Q: What does a collision-limit estimate on ωB97M-V//PBE0-D3(BJ) give for the gas-phase reaction GeH → Ge + H (remark: not checked against measurements)?
A: The log10 of the upper-bound first-order rate constant (s⁻¹) in the high-pressure limit at 200 °C is -15.2, the log10 of the upper-bound first-order rate constant (s⁻¹) in the high-pressure limit at 300 °C is -9.9 and the log10 of the upper-bound first-order rate constant (s⁻¹) in the high-pressure limit at 400 °C is -6.2.

Task: estimate the a collision-limit estimate on CCSD(T)//PBE0-D3(BJ) result for the gas-phase reaction AlH2(SH) → AlH2 + SH (remark: not checked against measurements).
Answer: log10 of the upper-bound first-order rate constant (s⁻¹) in the high-pressure limit at 200 °C -27.0, log10 of the upper-bound first-order rate constant (s⁻¹) in the high-pressure limit at 300 °C -19.3 and log10 of the upper-bound first-order rate constant (s⁻¹) in the high-pressure limit at 400 °C -13.9

Task: estimate the a collision-limit estimate on ωB97M-V//PBE0-D3(BJ) result for the gas-phase reaction GaMe(NMe2)2 → Ga(NMe2)2 + Me (remark: not checked against measurements).
Answer: log10 of the upper-bound first-order rate constant (s⁻¹) in the high-pressure limit at 200 °C -17.8, log10 of the upper-bound first-order rate constant (s⁻¹) in the high-pressure limit at 300 °C -11.5 and log10 of the upper-bound first-order rate constant (s⁻¹) in the high-pressure limit at 400 °C -7.1

Task: estimate the a collision-limit estimate on ωB97M(2)//PBE0-D3(BJ) result for the gas-phase reaction Hf(SiH3)(OMe)3 → Hf(OMe)3 + SiH3 (remark: not checked against measurements).
Answer: log10 of the upper-bound first-order rate constant (s⁻¹) in the high-pressure limit at 200 °C -11.3, log10 of the upper-bound first-order rate constant (s⁻¹) in the high-pressure limit at 300 °C -5.9 and log10 of the upper-bound first-order rate constant (s⁻¹) in the high-pressure limit at 400 °C -2.1

Task: estimate the a collision-limit estimate on PBE0-D3(BJ) result for the gas-phase reaction IrCp(CO)(py) → IrCp(CO) + pyridine (py: pyridine) (remark: not checked against measurements; a ground state's spin is unsure).
Answer: log10 of the upper-bound first-order rate constant (s⁻¹) in the high-pressure limit at 200 °C 0.2, log10 of the upper-bound first-order rate constant (s⁻¹) in the high-pressure limit at 300 °C 3.6 and log10 of the upper-bound first-order rate constant (s⁻¹) in the high-pressure limit at 400 °C 5.9

Task: estimate the a collision-limit estimate on CCSD(T)//PBE0-D3(BJ) result for the gas-phase reaction GeCl2(OiPr)2 → GeCl2(OiPr) + OiPr (remark: not checked against measurements).
Answer: log10 of the upper-bound first-order rate constant (s⁻¹) in the high-pressure limit at 200 °C -22.1, log10 of the upper-bound first-order rate constant (s⁻¹) in the high-pressure limit at 300 °C -14.6 and log10 of the upper-bound first-order rate constant (s⁻¹) in the high-pressure limit at 400 °C -9.3

Task: estimate the a collision-limit estimate on ωB97M(2)//PBE0-D3(BJ) result for the gas-phase reaction Pt(allyl)2 → Pt(allyl) + allyl (remark: not checked against measurements).
Answer: log10 of the upper-bound first-order rate constant (s⁻¹) in the high-pressure limit at 200 °C -25.2, log10 of the upper-bound first-order rate constant (s⁻¹) in the high-pressure limit at 300 °C -17.2 and log10 of the upper-bound first-order rate constant (s⁻¹) in the high-pressure limit at 400 °C -11.5

Q: What does a collision-limit estimate on PBE0-D3(BJ) give for the gas-phase reaction TiCl4(NH3) → TiCl4 + NH3 (remark: not checked against measurements)?
A: The log10 of the upper-bound first-order rate constant (s⁻¹) in the high-pressure limit at 200 °C is 9.9, the log10 of the upper-bound first-order rate constant (s⁻¹) in the high-pressure limit at 300 °C is 11.2 and the log10 of the upper-bound first-order rate constant (s⁻¹) in the high-pressure limit at 400 °C is 12.0.

Task: estimate the a collision-limit estimate on r2SCAN-D4//PBE0-D3(BJ) result for the gas-phase reaction Fe(PF3)3 → Fe(PF3)2 + PF3 (remark: not checked against measurements).
Answer: log10 of the upper-bound first-order rate constant (s⁻¹) in the high-pressure limit at 200 °C -0.1, log10 of the upper-bound first-order rate constant (s⁻¹) in the high-pressure limit at 300 °C 3.4 and log10 of the upper-bound first-order rate constant (s⁻¹) in the high-pressure limit at 400 °C 5.8

Task: estimate the a collision-limit estimate on ωB97M-V//PBE0-D3(BJ) result for the gas-phase reaction Co(iPr-fmd)2 → Co(iPr-fmd) + iPr-fmd (iPr-fmd: N,N'-diisopropylformamidinato) (remark: not checked against measurements).
Answer: log10 of the upper-bound first-order rate constant (s⁻¹) in the high-pressure limit at 200 °C -23.8, log10 of the upper-bound first-order rate constant (s⁻¹) in the high-pressure limit at 300 °C -16.0 and log10 of the upper-bound first-order rate constant (s⁻¹) in the high-pressure limit at 400 °C -10.5

Task: estimate the a collision-limit estimate on ωB97M-V//PBE0-D3(BJ) result for the gas-phase reaction [ZnHBr]2 → 2 ZnHBr (remark: not checked against measurements).
Answer: log10 of the upper-bound first-order rate constant (s⁻¹) in the high-pressure limit at 200 °C 8.9, log10 of the upper-bound first-order rate constant (s⁻¹) in the high-pressure limit at 300 °C 10.2 and log10 of the upper-bound first-order rate constant (s⁻¹) in the high-pressure limit at 400 °C 11.1

Task: estimate the a collision-limit estimate on PBE0-D3(BJ) result for the gas-phase reaction Ga(hmds)3 → Ga(hmds)2 + hmds (hmds: bis(trimethylsilyl)amido) (remark: not checked against measurements).
Answer: log10 of the upper-bound first-order rate constant (s⁻¹) in the high-pressure limit at 200 °C -18.2, log10 of the upper-bound first-order rate constant (s⁻¹) in the high-pressure limit at 300 °C -10.8 and log10 of the upper-bound first-order rate constant (s⁻¹) in the high-pressure limit at 400 °C -5.6